crystal  symmetry  functional  result
Y6AgS4  Cmcm  DFT-r2SCAN  interband contribution to ε2 at 0.5 eV 58; interband contribution to ε2 at 0.75 eV 33; interband contribution to ε2 at 1 eV 25; interband contribution to ε2 at 1.25 eV 23; interband contribution to ε2 at 1.5 eV 19; interband contribution to ε2 at 2 eV 8.0
C24H36F3NO2  P1  r2SCAN+rVV10 shifted to the HSE06 gap  direct-transition absorption onset at α = 1 × 10⁴ cm⁻¹ 5.57 eV; calculated onset–gap separation (E_onset − E_gap) 0.22 eV; direct-transition absorption onset at α = 10 × 10⁴ cm⁻¹ 5.98 eV; absorption coefficient at 589 nm from direct transitions 0.00 per μm; η_max of an ideal 0.5 μm thick solar cell (direct transitions only) 0.0 %
NaPbCl3  Cmcm  r2SCAN+rVV10 shifted to the HSE06 gap  direct-transition absorption onset at α = 1 × 10⁴ cm⁻¹ 4.62 eV; calculated onset–gap separation (E_onset − E_gap) 0.38 eV; direct-transition absorption onset at α = 10 × 10⁴ cm⁻¹ 4.85 eV; absorption coefficient at 589 nm from direct transitions 0.00 per μm; η_max of an ideal 0.5 μm thick solar cell (direct transitions only) 0.0 %
BaCaSnBr6  P4_2nm  r2SCAN+rVV10  mean Bader atomic volume of barium 28.5 Å3; mean Bader atomic volume of calcium 14.0 Å3; mean Bader atomic volume of tin 23.9 Å3; mean Bader atomic volume of bromine 43.9 Å3
C18H48GeSi4  R3  r2SCAN+rVV10 shifted to the HSE06 gap  direct-transition absorption onset at α = 1 × 10⁴ cm⁻¹ 5.98 eV; calculated onset–gap separation (E_onset − E_gap) 0.16 eV; direct-transition absorption onset at α = 10 × 10⁴ cm⁻¹ 6.10 eV; absorption coefficient at 589 nm from direct transitions 0.00 per μm; η_max of an ideal 0.5 μm thick solar cell (direct transitions only) 0.0 %
KCdPaCl6  P-31c  r2SCAN+rVV10  total magnetic moment per atom 0.22 Bohr magnetons per atom
C4H9N4Sb  P-1  r2SCAN+rVV10  effective mass of holes at 18° to the bc-plane normal 6.7 m_0; hole mass mh at 21 degrees from [1−10] 10 m_0; hole mass 6° off the c-axis 32 m_0
La3MgAg2  P4/mmm  DFT-r2SCAN  ħω_p 3.79 eV; root mean square (RMS) electron velocity on the Fermi surface 4.53 ×10⁵ m/s; electrical resistivity times electron MFP 17.3 ×10⁻¹⁶ Ω m²; lowest Drude plasma frequency 3.46 eV; maximum Drude plasma frequency 3.94 eV; resistivity scaling figure of merit ρλ for the best axis 16.5 ×10⁻¹⁶ Ω m²
BaPt2Sn2  P4/nmm  DFT-r2SCAN  number of electrons in occupied 5p states per Sn atom 2.9; DOS-weighted average of E − EF over occupied Sn 5p states -3.14 eV
DyPSe4  P-1  r2SCAN+rVV10 shifted to the HSE06 gap  index of refraction at 589 nm for light polarized 20° from the c-axis 2.64; refractive index for 589 nm light polarised at an angle of 15° to the b-axis 2.77; refractive index at 589 nm nearly normal to the bc plane 2.90
LaNiGeSi2  I4mm  DFT-r2SCAN  mean Bader atomic volume of lanthanum 20.4 Å3; mean Bader atomic volume of nickel 14.8 Å3; mean Bader atomic volume of germanium 19.4 Å3; mean Bader atomic volume of silicon 16.6 Å3
BaHo2Te4  Pnma  r2SCAN+rVV10  dNN(Ho–Te) 3.02 Å; dNN(Ba–Te) 3.52 Å
RbCeSn2Br8  P-1  r2SCAN+U  occupied Sn 5s band center relative to the valence band maximum -5.07 eV; number of electrons in occupied 5p states per Sn atom 1.4; number of electrons in occupied 4p states per Br atom 5.4; occupied Br 4p band center relative to the valence band maximum -2.12 eV
Y4Ni3Ag  Pmm2  DFT-r2SCAN  mean Bader atomic volume of yttrium 17.1 Å3; mean Bader atomic volume of nickel 24.2 Å3; mean Bader atomic volume of silver 27.9 Å3
C20H17F5N2O2  P1  r2SCAN+rVV10  mean Bader effective charge QB of C 0.37 e; mean Bader effective charge QB of H 0.05 e; mean Bader effective charge QB of O -1.16 e; mean Bader effective charge QB of N -1.30 e; mean Bader effective charge QB of F -0.67 e
Ca3CoN3  Cmcm  DFT-r2SCAN  effective mass of electrons along the crystallographic b axis 1.1 m_0; effective mass of electrons along the crystallographic c axis 3.9 m_0; electron mass parallel to the a-axis 4.1 m_0
La5Sn2Se2  Cmce  r2SCAN+rVV10  shortest Sn–Sn distance 3.03 Å; dNN(La–Se) 3.05 Å
Sr2GaBiP  P2_1/m  r2SCAN+rVV10  mean interband ε″ (800–2500 nm) 5.1
ScPd6Au2  P42/mnm  DFT-r2SCAN  ratio of absorption cross-section to particle volume for a small sphere suspended in water at wavelengths of 400 to 700 nm 15 μm²/μm³; ratio of absorption cross-section to particle volume for a small sphere suspended in water at wavelengths of 700 to 1350 nm 5.6 μm²/μm³
CuNi5S8  F-43m  DFT-r2SCAN  lightness in the CIE L*a*b* color space 76; color coordinate a* 2; b* 2; C* 3
RuRh3Pt4  C2/m  DFT-r2SCAN  free-carrier plasma energy without interband screening 6.70 eV; minimum unscreened plasma energy over polarizations 6.50 eV; −Re(ε)/Im(ε) at a wavelength of 633 nm 1.3; total solar absorptance of an opaque surface 17 %; fraction of daylight transmitted by a 10-nm-thick film 12 %; spectral extent of optical hyperbolicity 0.00 eV
Zr2NbMoC4  R3m  DFT-r2SCAN  interband contribution to ε2 at 0.5 eV 44; interband contribution to ε2 at 0.75 eV 51; interband contribution to ε2 at 1 eV 32; interband contribution to ε2 at 1.25 eV 31; interband contribution to ε2 at 1.5 eV 31; interband contribution to ε2 at 2 eV 13
La4Ir3  C2/m  DFT-r2SCAN  interband contribution to ε2 at 3 eV 15; interband contribution to ε2 at 5 eV 8.9
Pd5GeP  P4/mmm  DFT-r2SCAN  mean Bader atomic volume of palladium 15.5 Å3; mean Bader atomic volume of germanium 14.2 Å3; mean Bader atomic volume of phosphorus 12.3 Å3